We ran DFT-r2SCAN on monoclinic MgZn<sub>2</sub>S<sub>3</sub> (Cc, #9) and found that its formation energy is -1.20 eV per atom.
When triclinic Mn<sub>24</sub>BrF<sub>47</sub> (P1, #1) is calculated with r²SCAN+U, the formation energy is -2.91 eV per atom.
We ran DFT-r2SCAN on the (11-22) surface of V5CAs3 (P63/mcm) and found that its workfunction is 4.34 eV.
When CaB2C6 (Amm2) is calculated with DFT-r2SCAN (remark: no self-trapped carrier was found), the hole self-trapping energy is 0.00 eV.
We ran PBEsol, at the ground state's structure on trigonal Sr<sub>2</sub>Y<sub>2</sub>Hf<sub>2</sub>O<sub>9</sub> (P-3c1, #165) and found that its estimated E<sub>C</sub> − E_5d(Ce³⁺) is 0.72 eV.
We ran DFT-r2SCAN on BiV3O9 (C2) (no spin) and found that its formation energy is -2.27 eV per atom.
We ran DFT-r2SCAN on the (01-12) surface plane of rhombohedral ordered TbSe<sub>0.5</sub>S<sub>0.5</sub> (R3m, #160) (remark: on the Tb side of (01−12), with the saddle 0.47 eV below the gas) and found that its r²SCAN barrier height E<sub>b</sub> for dissociative chemisorption of gaseous NH<sub>3</sub> is 0.00 eV.
When monoclinic V<sub>2</sub>P<sub>3</sub>O<sub>10</sub> (P2<sub>1</sub>/m, #11) is calculated with r²SCAN+rVV10, the shear modulus of elasticity is 59 GPa and the E is 154 GPa.
We ran a calculation of effective masses (r²SCAN on HSE06's structure, without spin-orbit coupling) on chalcopyrite CdSiAs2 (I-42d) and found that its average hole effective mass is 0.30 m_e, its m<sub>h</sub>* along the lightest direction is 0.18 m_e, its effective hole mass m<sub>h</sub>* along the direction of largest mass is 0.46 m_e, its hole density-of-states effective mass is 0.32 m_e, its energy separation between the highest and second-highest valence bands at the VBM k-point is 0.28 eV and its minimum energy spacing between the highest and second-highest valence bands near the band edge is 0.20 eV.
When Er2Te4O11 (C2/c) is calculated with DFT-r2SCAN, the ε<sub>∞</sub> is 4.43, the lowest optical phonon frequency ω<sub>opt</sub>(Γ) is 40 1/cm and the highest Γ-point phonon frequency including LO–TO splitting is 817 1/cm.
We ran DFT-HSE06 on tetragonal MgSnP<sub>2</sub> (I-42d, #122) and found that its computed smallest valence-to-conduction band separation at the same k-point is 2.11 eV and its computed E<sub>gap</sub> with SO coupling is 2.09 eV.
When monoclinic Zr<sub>6</sub>Sb<sub>2</sub>N (C2/m, #12) is calculated with DFT-PBEsol, the calculated density is 7.51 g/cc, the formation energy with respect to competing phases is 37 meV per atom and the density of states at the Fermi level is 0.56 per eV per atom.
We ran DFT-r2SCAN on rhombohedral Mo<sub>8</sub>Ga<sub>41</sub> (R-3, #148) and found that its formation energy is -0.12 eV per atom.
We ran RPBE on the (116) surface plane of tetragonal PrPt<sub>2</sub>In<sub>6</sub>Sn (I4/mmm, #139) and found that its surface energy is 0.57 J m-2.
When orthorhombic Ac<sub>4</sub>GeTe<sub>3</sub> (Cmmm, #65) (wavelength: 633, thickness: 10) is calculated with r²SCAN+rVV10, for the best-conducting or the mean polarisation (remark: above a zero of ε1 at 1.28 eV that is too damped to count), the lowest plasmon excitation energy (polarization-averaged or polarized along the best-conducting direction) is 11.40 eV.
We ran r²SCAN+rVV10 on Cu2Ni3Se8 (C2/m) and found that its bulk modulus B<sub>0</sub> is 80 GPa.